Within LDA, Mn substituting for Sc at the Σ11 (113)[1-10] symmetric tilt grain boundary in L12 Al3Sc (1.81 solute atoms per nm²) is found to have a magnetic moment at the Mn solute site of 2.63 Bohr magnetons.
the clean ZrN(100) surface with an adsorbed Pd_3 cluster (lowest-energy isomer identified, without surface reaction) was studied in RPBE (remark: the same calculation in r2SCAN+rVV10 missed its lab check; this method wrongly makes the bulk metal magnetic; the flat form isn't level), where its E_form per atom (vs. bulk metal) equals 0.42 eV.
Mo substituting for Al at the (112)[1-10] symmetric tilt grain boundary in θ-CuAl2 (most stable site, one solute atom per 0.83 nm²) was studied in r²SCAN, where its shortest Mo-Al distance from the solute equals 2.66 Å, its shortest Mo-Cu distance from the solute equals 2.77 Å, its Hirshfeld-partitioned magnetic moment of solute Mo equals 0.00 Bohr magnetons and its volume of the Voronoi polyhedron around the Mo solute equals 15.5 Å³.
A surface Cu atom (bonded to 8 Cu, and to F of the adsorbate; 0.1 Å above the adsorbate-free surface's top heavy atom; one of 4 alike) beside reacted NF3 (split into FN (on Cu) and 2 × F (on Cu)) on bare Cu(100) (coverage 0.99 per nm²) was studied in RPBE ΔSCF on r2SCAN+rVV10 geometries (remark: its lab check passed, but had no case like this; other products may be lower), where its BE(Cu 2p3/2) relative to the Fermi edge with single-line experimental calibration equals 932.16 eV and its E_B(Cu 2p3/2) − E_B(substrate Cu 2p3/2) equals -0.65 eV.
near-surface diffusion of N away from the bulk in Al/Ir-terminated IrAl(110) (N_sub → N_ads between lowest-energy sites, starting depth ≤ 2.15 Å, weakest-bound of 3 adatoms per cell (5.9 nm⁻²), the rest coadsorbed) was studied in RPBE + harmonic transition-state theory on rescaled rev-vdW-DF2 geometries and vibrations (remark: not checked against measurements; the layer reconstructs the surface, and other reconstructions may be lower; a lower route may have been missed; the saddle leads to a state with another adatom moved), where its common logarithm of the first-order rate constant (s⁻¹) at 200 °C equals 6.7, its common logarithm of the first-order rate constant (s⁻¹) at 300 °C equals 7.8 and its common logarithm of the first-order rate constant (s⁻¹) at 400 °C equals 8.5.
Within rev-vdW-DF2, SiClI* → SiI* + Cl* on Si-terminated HfSi(210) (b < c < a) (remark: this method missed its lab check) is found to have an activation energy from the adsorbed reactant of 0.11 eV.
Within harmonic transition-state theory on r2SCAN+rVV10//rev-vdW-DF2, the elementary step NiCl₂* + Al* → AlCl* + NiCl* on Ni(111) (remark: the same calculation in rev-vdW-DF2 missed its lab check on barriers; the saddle is only one stage's, and another may be higher; DFT didn't follow the whole path) is found to have a log10 of the reverse reaction rate per site in s⁻¹ at unit coverages and 300 °C of 9.2.
Cr on Al's site in wurtzite AlN (space group P63mc) (charge 0, spin 3/2, about Cs symmetry, nucleus: Al with 4 N at 1.85 to 1.90 Å, 3.15 Å from the atom with the most spin, mean of 2 alike) was studied in r2SCAN on HSE06 geometries, where its ²⁷Al nuclear quadrupole coupling constant (NQCC) equals 1.92 MHz and its spin density integrated over the atom's Voronoi cell equals 0.015 electrons.
A vacancy of Se next to a vacancy of Se in zinc-blende ZnSe (space group F-43m) (in its lowest form at each charge) was studied in HSE06 (remark: energies and stresses disagree on it; not checked against measurements), where its relaxation volume of the defect with charge 0 equals -19.6 Å³.
amorphous Ru₅₀Ta₅₀ with one added Be atom (geometry-optimized from the largest cavities, site average) was studied in r²SCAN (remark: this method missed its lab check; a learned potential made the glass; single hops understate the barrier to diffusion), where its E_m of the easiest single hop equals 1.26 eV.
Within r²SCAN, an O vacancy with added F near the interface of HfO2 on Si(001) (2.7 Å into the amorphous HfO2 from interface 1, the upper (001) face of Si against HfO2) (remark: one site in one model; a nearby site is lower; a lower state of another sort isn't counted; a lower structure may be missing; not checked against measurements) is found to have a F binding energy (positive if bound) relative to interstitial F 6.0 Å into amorphous HfO₂, Fermi level at the VBM of Si of 1.69 eV, a fluorine binding energy relative to the interstitial 6.0 Å inside amorphous HfO₂, with the Fermi level at the middle of the Si band gap (positive if bound) of 1.69 eV and a F binding energy (positive if bound) relative to interstitial F 6.0 Å into amorphous HfO₂, Fermi level at the CBM of Si of 1.69 eV.
Within optB88-vdW, MoS2 (space group P63/mmc) (2H polytype, in shear on (0001) along [2-1-10], other stresses relaxed) (remark: the same calculation in r2SCAN+rVV10 missed its lab check) is found to have an ideal shear strength τ_max (first peak of true stress vs. strain) of 0.55 GPa.
the gas-phase dissociation Se(NHMe)(NEtMe) → Se(NHMe) + NEtMe was studied in B2GP-PLYP-D3(BJ)//ωB97X-D3(BJ) (remark: not checked against measurements), where its bond dissociation energy at 0 K equals 1.83 eV.
A Cl atom (bonded to 2 Hf of the surface) of reacted WCl6 (split into Cl5W (on Hf and O) and Cl (on Hf)) on pristine monoclinic HfO₂(1̄11) (surface coverage 0.76 nm⁻²) was studied in r2SCAN ΔSCF on r2SCAN+rVV10 geometries (remark: its lab check passed, but had no case like this; other products may be lower), where its Cl 2p3/2 binding energy (referenced to the vacuum level of the adsorbate-free surface, calibrated to one measured line) equals 203.76 eV.
The band of the antisymmetric deformation of CH3 bonded to C (mixed with the umbrella of CH3 bonded to C; the lower in wavenumber of 2 such; one mode per cell) at the reacting site before the step Et* + H* → C2H6 (earlier: C2H6 dissociates at a bond to H) on bare Rh(111) (1.0 nm² cell) was studied in r2SCAN+rVV10, where its contribution of the assigned motion to the band equals 51 %.
Within ωB97M-V//ωB97X-D3(BJ), the gas-phase dissociation SbCl2(NEt2) → SbCl2 + NEt2 (remark: not checked against measurements) is found to have a bond dissociation energy at 0 K of 2.35 eV.